First-principles data

| crystal | space group | functional | average Bader volume per K atom [Å3] | average Bader volume per Ge atom [Å3] | average Bader volume per I atom [Å3] | average Bader volume per O atom [Å3] |
|---|---|---|---|---|---|---|
| K₂Ge(IO₃)₆ | R3̄, no. 148 | DFT (r2SCAN) | 19.6 | 6.1 | 16.0 | 14.9 |